Tm3NiSi3 in No. 12 by DFT (r2SCAN) -> ω_p,mid/ω_p,max (principal values) 0.79, flat-surface solar absorptance 51 %, daylight transmittance at a film thickness of 10 nm 30.6 %, localized surface plasmon resonance quality factor −ε_1/ε_2 at 555 nm 0.00, reflectance at 555 nm 43 %, 555 nm reflectivity contrast between light polarizations 0 points
Nb5Rh in No. 12 by DFT (r2SCAN) -> ω_p,mid/ω_p,max (principal values) 0.98, flat-surface solar absorptance 29 %, daylight transmittance at a film thickness of 10 nm 16 %, localized surface plasmon resonance quality factor −ε_1/ε_2 at 633 nm 0.49, reflectance at 633 nm 69 %, 633 nm reflectivity contrast between light polarizations 1 points
Dy6Ni2Ga in No. 71 by DFT (r2SCAN) -> ω_p,mid/ω_p,max (principal values) 0.89, flat-surface solar absorptance 42 %, daylight transmittance at a film thickness of 10 nm 26 %, localized surface plasmon resonance quality factor −ε_1/ε_2 at 250 nm 0.514, reflectance at 250 nm 47 %, 250 nm reflectivity contrast between light polarizations 2 points
TaMo5 in No. 12 by r2SCAN+rVV10 -> ω_p,mid/ω_p,max (principal values) 0.99, flat-surface solar absorptance 34 %, daylight transmittance at a film thickness of 10 nm 15 %, localized surface plasmon resonance quality factor −ε_1/ε_2 at 1550 nm 1.67, reflectance at 1550 nm 88 %, 1550 nm reflectivity contrast between light polarizations 2 points
V6Cr5Al in No. 71 by DFT (r2SCAN) -> ω_p,mid/ω_p,max (principal values) 0.82, flat-surface solar absorptance 42 %, daylight transmittance at a film thickness of 200 nm 0.00 %, localized surface plasmon resonance quality factor −ε_1/ε_2 at 555 nm 0.00, reflectance at 555 nm 55 %, 555 nm reflectivity contrast between light polarizations 2 points
ScPtGe in Pnma by DFT (r2SCAN) -> ω_p,mid/ω_p,max (principal values) 0.72, flat-surface solar absorptance 49 %, daylight transmittance at a film thickness of 10 nm 34 %, localized surface plasmon resonance quality factor −ε_1/ε_2 at 633 nm 0.00, reflectance at 633 nm 44 %, 633 nm reflectivity contrast between light polarizations 15 points
BaLa8Co4 in No. 87 by DFT (r2SCAN) -> ω_p,mid/ω_p,max (principal values) 0.67, flat-surface solar absorptance 39 %, daylight transmittance at a film thickness of 10 nm 24 %, localized surface plasmon resonance quality factor −ε_1/ε_2 at 633 nm 0.24, reflectance at 633 nm 59 %, 633 nm reflectivity contrast between light polarizations 7 points
HgCdTeS in No. 160 by r2SCAN+rVV10 (remark: only rough, in a semimetal) -> ω_p,mid/ω_p,max (principal values) 1
hexagonal Sb2Te, wavelength: 633, thickness: 10 by r2SCAN+rVV10 (remark: only rough, in a semimetal) -> ω_p,mid/ω_p,max (principal values) 1
TaWB in No. 127 by DFT (r2SCAN) -> ω_p,mid/ω_p,max (principal values) 0.93, flat-surface solar absorptance 43 %, daylight transmittance at a film thickness of 10 nm 23 %, localized surface plasmon resonance quality factor −ε_1/ε_2 at 633 nm 0.00, reflectance at 633 nm 49 %, 633 nm reflectivity contrast between light polarizations 7 points
SmCo2B2 in No. 139 by r2SCAN+rVV10 -> ω_p,mid/ω_p,max (principal values) 0.76, flat-surface solar absorptance 47 %, daylight transmittance at a film thickness of 10 nm 29 %, localized surface plasmon resonance quality factor −ε_1/ε_2 at 633 nm 0.00, reflectance at 633 nm 52 %, 633 nm reflectivity contrast between light polarizations 3 points
Fe4Ir in No. 87 by r2SCAN+rVV10 -> ω_p,mid/ω_p,max (principal values) 0.97, flat-surface solar absorptance 39 %, daylight transmittance at a film thickness of 10 nm 22 %, localized surface plasmon resonance quality factor −ε_1/ε_2 at 633 nm 0.11, reflectance at 633 nm 57 %, 633 nm reflectivity contrast between light polarizations 2 points
ErCdGa in No. 189 by DFT (r2SCAN) -> ω_p,mid/ω_p,max (principal values) 0.52, flat-surface solar absorptance 43 %, daylight transmittance at a film thickness of 10 nm 18 %, localized surface plasmon resonance quality factor −ε_1/ε_2 at 633 nm 0.00, reflectance at 633 nm 55 %, 633 nm reflectivity contrast between light polarizations 7 points
Mo9Se11 in P63/m by DFT (r2SCAN) -> ω_p,mid/ω_p,max (principal values) 1, flat-surface solar absorptance 63 %, daylight transmittance at a film thickness of 200 nm 0.00 %, localized surface plasmon resonance quality factor −ε_1/ε_2 at 555 nm 0.00, reflectance at 555 nm 37 %, 555 nm reflectivity contrast between light polarizations 12 points
Ti2AlC MAX phase in No. 194 by DFT (r2SCAN) -> ω_p,mid/ω_p,max (principal values) 1, flat-surface solar absorptance 49 %, daylight transmittance at a film thickness of 200 nm 0.00 %, localized surface plasmon resonance quality factor −ε_1/ε_2 at 555 nm 0.00, reflectance at 555 nm 44 %, 555 nm reflectivity contrast between light polarizations 5 points
In2Ta3S6 in P-62m by DFT (r2SCAN) -> ω_p,mid/ω_p,max (principal values) 1, flat-surface solar absorptance 66 %, daylight transmittance at a film thickness of 200 nm 1 %, localized surface plasmon resonance quality factor −ε_1/ε_2 at 555 nm 0.00, reflectance at 555 nm 37 %, 555 nm reflectivity contrast between light polarizations 5 points
Zr2CuSb3 in P21/m by r2SCAN+rVV10 -> ω_p,mid/ω_p,max (principal values) 0.97, flat-surface solar absorptance 49 %, daylight transmittance at a film thickness of 10 nm 24 %, localized surface plasmon resonance quality factor −ε_1/ε_2 at 1064 nm 0.00, reflectance at 1064 nm 54 %, 1064 nm reflectivity contrast between light polarizations 18 points
Pd3Ag5 in No. 166 by r2SCAN+rVV10 -> ω_p,mid/ω_p,max (principal values) 0.96, flat-surface solar absorptance 33 %, daylight transmittance at a film thickness of 10 nm 30 %, localized surface plasmon resonance quality factor −ε_1/ε_2 at 633 nm 0.46, reflectance at 633 nm 61 %, 633 nm reflectivity contrast between light polarizations 2 points
CaTi3Bi4 in No. 69 by DFT (r2SCAN) -> ω_p,mid/ω_p,max (principal values) 0.98, flat-surface solar absorptance 46 %, daylight transmittance at a film thickness of 10 nm 26 %, localized surface plasmon resonance quality factor −ε_1/ε_2 at 633 nm 0.00, reflectance at 633 nm 55 %, 633 nm reflectivity contrast between light polarizations 5 points
GaSn2Bi in I-42d, wavelength: 555, thickness: 200 by DFT (r2SCAN) (remark: only rough, in a semimetal) -> ω_p,mid/ω_p,max (principal values) 1
TaVC in No. 156 by r2SCAN+rVV10 -> ω_p,mid/ω_p,max (principal values) 0.92, flat-surface solar absorptance 44 %, daylight transmittance at a film thickness of 10 nm 20 %, localized surface plasmon resonance quality factor −ε_1/ε_2 at 633 nm 0.00, reflectance at 633 nm 52 %, 633 nm reflectivity contrast between light polarizations 5 points
MnAl12 in No. 204 by DFT (r2SCAN) -> ω_p,mid/ω_p,max (principal values) 1, flat-surface solar absorptance 25 %, daylight transmittance at a film thickness of 200 nm 0.00 %, localized surface plasmon resonance quality factor −ε_1/ε_2 at 555 nm 0.56, reflectance at 555 nm 75 %, 555 nm reflectivity contrast between light polarizations 0 points
ZrMo7 in P4/mmm by DFT (r2SCAN) -> ω_p,mid/ω_p,max (principal values) 1, flat-surface solar absorptance 33 %, daylight transmittance at a film thickness of 10 nm 13 %, localized surface plasmon resonance quality factor −ε_1/ε_2 at 633 nm 0.12, reflectance at 633 nm 63 %, 633 nm reflectivity contrast between light polarizations 2 points
La2Ni4CuSb3 in P-4m2 by DFT (r2SCAN) -> ω_p,mid/ω_p,max (principal values) 1, flat-surface solar absorptance 49 %, daylight transmittance at a film thickness of 10 nm 32 %, localized surface plasmon resonance quality factor −ε_1/ε_2 at 633 nm 0.00, reflectance at 633 nm 46 %, 633 nm reflectivity contrast between light polarizations 2 points
Cu5Zn8 in No. 217 by DFT (r2SCAN) -> ω_p,mid/ω_p,max (principal values) 1, flat-surface solar absorptance 30 %, daylight transmittance at a film thickness of 10 nm 17.1 %, localized surface plasmon resonance quality factor −ε_1/ε_2 at 555 nm 0.47, reflectance at 555 nm 65 %, 555 nm reflectivity contrast between light polarizations 0 points
Cu7Ag3 in No. 123 by r2SCAN+rVV10 -> ω_p,mid/ω_p,max (principal values) 1, flat-surface solar absorptance 17 %, daylight transmittance at a film thickness of 10 nm 43 %, localized surface plasmon resonance quality factor −ε_1/ε_2 at 633 nm 2.23, reflectance at 633 nm 82 %, 633 nm reflectivity contrast between light polarizations 2 points
TiNbCu in No. 129 by DFT (r2SCAN) -> ω_p,mid/ω_p,max (principal values) 1, flat-surface solar absorptance 37 %, daylight transmittance at a film thickness of 10 nm 19 %, localized surface plasmon resonance quality factor −ε_1/ε_2 at 633 nm 0.20, reflectance at 633 nm 62 %, 633 nm reflectivity contrast between light polarizations 7 points
ErCoC in No. 131 by DFT (r2SCAN) (remark: only rough, in a semimetal) -> ω_p,mid/ω_p,max (principal values) 1
Sc2CBi in No. 194 by DFT (r2SCAN) -> ω_p,mid/ω_p,max (principal values) 1, flat-surface solar absorptance 45 %, daylight transmittance at a film thickness of 200 nm 0.00 %, localized surface plasmon resonance quality factor −ε_1/ε_2 at 555 nm 0.00, reflectance at 555 nm 50 %, 555 nm reflectivity contrast between light polarizations 16 points
ZrCoP in No. 62 by DFT (r2SCAN) (remark: only rough, in a semimetal) -> ω_p,mid/ω_p,max (principal values) 0.90
Ba2SnBi2 in No. 71 by r2SCAN+rVV10 -> ω_p,mid/ω_p,max (principal values) 0.63, flat-surface solar absorptance 53 %, daylight transmittance at a film thickness of 200 nm 0.00 %, localized surface plasmon resonance quality factor −ε_1/ε_2 at 555 nm 0.00, reflectance at 555 nm 49 %, 555 nm reflectivity contrast between light polarizations 35 points
Ta2NbMoTe8 in No. 6 by DFT (r2SCAN) -> ω_p,mid/ω_p,max (principal values) 0.47, flat-surface solar absorptance 57 %, localized surface plasmon resonance quality factor −ε_1/ε_2 at 1550 nm 0.00, reflectance at 1550 nm 51 %, 1550 nm reflectivity contrast between light polarizations 22 points